First-principles data

## MgCdSSe (space group R3m), in the unit cell of MgZnSSe
PBEsol results
calculated smallest direct gap: 1.362 eV

## C5FeO5 (space group C2/c), ε_biax = -1% in the (001) plane
r²SCAN+D3(BJ) results
calculated smallest direct gap: 3.905 eV

## H8P2ClF (space group F-43m)
vdW-DF3-opt1 results
calculated smallest direct gap: 4.772 eV

## Sc2NbVO8 (space group I-4m2)
AK13 results
calculated smallest direct gap: 3.491 eV